Ta4W [R-3m], under uniaxial strain of -4.5% in the [11-20] direction, other dimensions fixed by AM05 -> average DOS within approximately ±0.2 eV of the Fermi level 1.018 states/eV per atom
AuPdZn [Cm], -2.25% isotropic strain within the (001) plane by r2SCAN (remark: without LO-TO splitting) -> maximum zone-center phonon frequency (no LO-TO splitting) 199 cm⁻¹
Ga3NP2 [I-4m2], -2% uniaxial strain along [001] by HSE06 -> calculated E_g (direct) 1.239 eV
Zr2NiSi2 [Immm] by BEEF-vdW -> volume per atom 16 Å3/atom
Li2SnGeSe3S [Cm], -1.6% biaxial strain in the (100) plane by BEEF-vdW -> volume per atom 24 Å3/atom
PtSrTi [P4/nmm] by HSE06 -> average DOS within approximately ±0.2 eV of the Fermi level 0.743 states/eV per atom, polycrystalline shear modulus in the Voigt-Reuss-Hill approximation 23.65 GPa, Young's modulus (Voigt–Reuss–Hill average) 60.59 GPa, c11 117.0 GPa, c12 46.94 GPa, c13 34.79 GPa
CaGeIr2Ti [I-4m2] by r2SCAN -> average DOS within approximately ±0.2 eV of the Fermi level 0.629 states/eV per atom, free-carrier plasma energy averaged over all directions 3.584 eV, ω_p (basal plane) 3.579 eV, ω_p ∥ c 3.594 eV, direction-averaged ρλ 14.75 10⁻¹⁶ Ω m², ρ_0λ within the basal plane 14.37 10⁻¹⁶ Ω m²
NaScSeTe [R3m] by PBEsol -> polycrystalline shear modulus in the Voigt-Reuss-Hill approximation 25.20 GPa, Young's modulus (Voigt–Reuss–Hill average) 62.62 GPa, c11 85.43 GPa, c12 22.65 GPa, c13 23.22 GPa
Se3Y2 [P-3m1] by HSE06 -> volume per atom 27 Å3/atom
Bi3SbSe2Te4 [R3m] by r2SCAN+D3(BJ) (remark: without LO-TO splitting) -> maximum zone-center phonon frequency (no LO-TO splitting) 175 cm⁻¹
Co2GaY2 [Immm] by HSE06 -> calculated band gap E_g 0.0 eV
As2EuMg2 [P-3m1], -0.5% isotropic strain within the (0001) plane by HSE06 -> min. optical phonon freq. at Γ (imag. as negative) 95.21 cm⁻¹